Calculated properties

- LaYSbO<sub>2</sub> (100) [No. 107], 7.8 Å thick: GGA-PBEsol (remark: doubtful) density of states N(E) averaged over approximately E<sub>F</sub> ± 0.2 eV 0.237 states/eV per atom
- CoNi2Ga3 [P4/mmm], (101) surface, 10.7 Å film: r2SCAN+rVV10 (remark: doubtful: it includes the strain energy of another functional's geometry) surface formation energy 2.1 J/m2
- La<sub>6</sub>GeTe<sub>3</sub>S<sub>2</sub> [No. 12], point defect P<sub>Te</sub> (site 2 of 2), 1/9 substitution: r²SCAN density of states N(E) averaged over approximately E<sub>F</sub> ± 0.4 eV 0.448 states/eV per atom
- MgSc<sub>4</sub>C<sub>2</sub>S [No. 187], point defect V<sub>S</sub><sup>×</sup>, supercell size: 32 atoms: rev-vdW-DF2 density of states N(E) averaged over approximately E<sub>F</sub> ± 0.4 eV 0.606 states/eV per atom
- Sn<sub>2</sub>Ge<sub>3</sub>Te<sub>5</sub> (010) [No. 8], 4.3 Å thick: HISS calculated bandgap 0.9 eV
- LaRuIrGa<sub>2</sub> intermetallic [No. 119]: MACE-MPA-0 (machine-learned potential) C44 32.62 GPa, Poisson's ratio (Voigt–Reuss–Hill average) 0.321, aggregate compressional wave velocity V<sub>P</sub> 3.861 km/s, polycrystalline shear wave velocity 1.984 km/s, Debye temperature Θ<sub>D</sub> from the average sound velocity 246.4 K
- FeCo<sub>4</sub>Pd<sub>5</sub>PtCu [No. 6]: r2SCAN+rVV10 magnetization M 1.1 μ_B/atom
- Be2SnSiP4 [I-4], (100) surface, 5.2 Å film: r2SCAN+rVV10 ionization potential 5.0 eV
- zirconium iron germanide (ZrFe<sub>6</sub>Ge<sub>6</sub>) [No. 191], (10-11) surface plane, 11.3 Å thick: r²SCAN (remark: not the ground state) magnetization M 1.2 μ_B/atom
- La<sub>2</sub>OSe<sub>2</sub> (100) [No. 36], 8.3 Å thick: r2SCAN+rVV10 ionization potential 4.8 eV
- La<sub>2</sub>Zn<sub>5</sub>Al<sub>3</sub> intermetallic [No. 115], point defect He<sub>i</sub><sup>×</sup>, 30-atom supercell, elemental reference states: GGA-PBEsol E<sub>f</sub> 1.8 eV
- TaNi2Al3 [P4/mmm]: BEEF-vdW density of states N(E) averaged over approximately E<sub>F</sub> ± 0.4 eV 0.393 states/eV per atom
- yttrium rhodium silicide (Y<sub>2</sub>RhSi<sub>2</sub>) [No. 12], point defect Ag<sub>Rh</sub>, 1/6 substitution: GGA-PBEsol energy of substitution 1.7 eV
- Al<sub>2</sub>Se<sub>2</sub>Te [No. 71]: DFT-LDA cell volume per atom 23 Å³ per atom
- hafnium tin platinum selenide (HfSnPt<sub>2</sub>Se<sub>8</sub>) [No. 10], point defect Cr<sub>Pt</sub> (site 2 of 2), 1/4 substitution: DFT-LDA (remark: doubtful: the moment doesn't fit the electron count, so bands are partly filled on this k-mesh) total magnetization of the cell 2.54 μB, highest spin moment of any atom 2.651 μB
- tantalum tin selenide (TaSnSe<sub>4</sub>) [No. 12], 2D slab, 3 monolayers: rVV10 (remark: doubtful) electron work function 5.5 eV
- rubidium aluminum fluoride (Rb<sub>3</sub>AlF<sub>6</sub>) [No. 87], point defect Cu<sub>i</sub><sup>×</sup>, supercell size: 30 atoms: r²SCAN (remark: doubtful) total magnetization of the cell 0.996 μB, highest spin moment of any atom 0.363 μB
- FePt<sub>5</sub> intermetallic [No. 189], point defect Mn<sub>Fe</sub>, 1/6 substitution: r²SCAN unit-cell edge length a 4.796 Å, c 4.524 Å, average distance from the dopant site to its 12 nearest neighbors 2.781 Å, volumetric strain based on volume per atom 0.265 %
- NiFe intermetallic [No. 129], (100) surface plane, 6.1 Å thick: EAM (force field) surface formation energy 2.0 J/m2
- silver copper titanium sulfide (AgCu<sub>2</sub>TiS<sub>4</sub>) [No. 121], point defect Sb<sub>S</sub>, 1/16 substitution: DFT-LDA density of states N(E) averaged over approximately E<sub>F</sub> ± 0.4 eV 0.551 states/eV per atom
- Pd<sub>7</sub>ZnAs<sub>2</sub>Te<sub>2</sub> [No. 139]: HSE12 density of states N(E) averaged over approximately E<sub>F</sub> ± 0.4 eV 0.275 states/eV per atom
- calcium vanadium oxide (CaV<sub>2</sub>O<sub>6</sub>) [No. 12], point defect Cr<sub>V</sub>, 16.7% Cr doping: HSE calculated HOMO-LUMO energy gap ΔE<sub>HL</sub> 3.289 eV, total magnetization of the cell 1 μB, highest spin moment of any atom 0.855 μB
- hafnium tantalum carbide (Hf<sub>5</sub>TaC<sub>6</sub>), (010)-oriented film, ~15 Å thick ({110} of the parent cubic lattice), outermost C replaced by Ge: HISS density of states N(E) averaged over approximately E<sub>F</sub> ± 0.2 eV 0.231 states/eV per atom
- scandium zinc oxide (Sc<sub>2</sub>Zn<sub>2</sub>O<sub>5</sub>) [No. 164]: GGA-PBEsol hole effective mass (harmonic mean over directions) 1.284 m_e, C11 233.7 GPa, C12 109.9 GPa, C13 1.46 GPa, C33 4.22 GPa
- NaPSe3 [P-1]: r2SCAN-L electron effective mass 0.72 m_e
- Ca2RhIn3 [R-3m], Zr substituting for Ca, 1 in 8: r²SCAN (remark: doubtful) energy of substitution 0.9 eV
- NbTi<sub>2</sub>Si<sub>3</sub>C<sub>6</sub> [No. 156], point defect In<sub>Ti</sub> (site 1 of 2), 1/6 substitution: GGA-PBEsol energy of substitution 2.3 eV
- hafnium nickel germanide (Hf<sub>3</sub>NiGe<sub>2</sub>) [No. 62], (100) surface plane, 10.6 Å thick: r²SCAN mean NN distance 2.513 Å, film thickness (nucleus to nucleus) 10.47 Å, shortest interatomic distance 2.364 Å
- lithium chromium selenide (LiCrSe<sub>2</sub>) [No. 166], (11-20) surface plane, 7.3 Å thick: r2SCAN+rVV10 ionization potential 5.0 eV
- InAl<sub>3</sub>P<sub>2</sub>As<sub>2</sub> (010) [No. 8], 6.0 Å thick: r²SCAN E<sub>vac</sub> − E<sub>CBM</sub> 4.8 eV
- indium gallium telluride (InGaTe<sub>3</sub>) [No. 9], (010) surface plane, 6.4 Å thick: SCAN+rVV10 E<sub>vac</sub> − E<sub>CBM</sub> 4.5 eV
- CoPt3Ni4 [Cm], Ga substituting for Pt (site 3 of 3), 1 in 12: GGA-PBEsol density of states N(E) averaged over approximately E<sub>F</sub> ± 0.4 eV 1.320 states/eV per atom, spin polarisation near the Fermi level -48.51 %, total magnetization of the cell 20.78 μB, highest spin moment of any atom 1.871 μB